Calculated properties

| Crystal | Space group | Functional | Bulk modulus [GPa] |
|---|---|---|---|
| Sr2BaTe3 | P-3m1 | r2SCAN | 33 |
| Cu4Sb | I4/m | r2SCAN | 122 |
| RhSrGe3 | I4mm | PET-OMat-S (machine-learned potential) | 78 |
| Ta3NbVN5 | P3m1 | PBEsol | 351 |
| Sr2CuGe | R3m | PBEsol | 24 |
| Ni6CuNb | Cmmm | PBEsol | 221 |
| Ga5N4P | Imm2 | PBEsol | 154 |
| ZnSbInS4 | Imma | PET-MAD-S 1.6+D3(BJ) (machine-learned potential) | 71 |
| Zn2Au4YLa5 | I4mm | PBEsol | 68 |
| SnAu2Ba2As | P-6m2 | MACE-MPA-0 (machine-learned potential) | 41 |
| RuIr2Cu | P4/mmm | PBEsol | 304 |
| ordered Sn0.5Ge0.5S0.5Se1.5 | P3m1 | PET-OMat-S+D3(BJ) (machine-learned potential) | 42 |
| Mg2HgSn | Fm-3m | vdW-DF2 | 33 |
| BiAgF4 | P4/mmm | r2SCAN | 82 |
| Sn2HfGeO8 | Pmmm | PBEsol | 203 |
| tristrontium tungstate | C2/m | PET-OMat-S (machine-learned potential) | 103 |
| InMg3N3 | P4/mmm | SevenNet-0 (machine-learned potential) | 118 |
| InTiHf3 | Imm2 | HSE06 | 110 |
| MnFe2Ni | I4/mmm | PET-OMat-S (machine-learned potential) | 159 |
| Al2NiRh | Fm-3m | PBEsol | 189 |
| Ga3Rh2Ba | P6/mmm | SevenNet-0 (machine-learned potential) | 87 |
| NbAlPb2O6 | Fm-3m | SOGGA | 188 |
| KCsSe | P4/nmm | PBEsol | 16 |
| AgSrO2 | P4/mmm | HSE06 | 102 |